Computed values

We ran r²SCAN on Sr2LaTa3O11 in Immm and found that its calculated minimum direct band gap with spin-orbit coupling is 3.57 eV.
When the Ag_Zn–F_O center in B4 ZnO is calculated with HSE06, the (0/+) CTL above the VBM is 0.75 eV and the (0/+) CTL below the CBM is 1.78 eV.
When Sr migration by the interstitial mechanism in Sr6ZrO8 in Fm-3m (charge: 2, path: the easiest) is calculated with HSE06 on a learned potential's paths, the diffusion energy barrier is 2.86 eV.
When VSe2 in P-3m1 is calculated with r2SCAN+rVV10, the layer thickness d (between outermost atomic centres) is 3.07 Å, the single-layer strain on separation from the parent crystal is -0.3 %, the bulk interlayer spacing is 6.13 Å and the shortest interatomic distance between layers is 3.64 Å.